Computed values

r2SCAN+rVV10 run on polar orthorhombic ZrO2 (space group Pca2₁), pinned to the (001) surface mesh of the polar phase at 0% biaxial strain, own lowest-energy film orientation finished: effective coordination number (ECN) of Zr = 6.8, d_mean(Zr), bond length = 2.147 Å, effective coordination number (ECN) of O = 3.4, d_mean(O), bond length = 2.145 Å